Formula  System  Theory  Remark  Bond length F-Si (to the surface) [Å]  Bond length F-Ge (to the surface) [Å]  Height above the adsorbate-free surface's top heavy atom [Å]
Cl-terminated Si0.5Ge0.5(100)-(2×1) (one Cl per dimer atom)  F atom (bonded to Si and Ge of the surface) of reacted XeF2 (split into Xe (with no bond to the surface), F (on Ge and Si) and F (on Si)), coverage 0.82 per nm²  r2SCAN+rVV10  one random arrangement of the alloy; other products may be lower  1.77  2.02  -1.5